Calculated properties

crystal, symmetry, system, functional, bulk value of the shortest S bond length [angstrom], "Lowdin charge of S, bulk [e]"
Pt, Fm-3m, "S on Pt's site at the 1/2⟨110⟩ 60° dislocation, Burgers vector 1/2⟨110⟩, line along ⟨110⟩, glide plane (111), one defect per 8.3 Å of line", PBEsol, 2.33, 0.02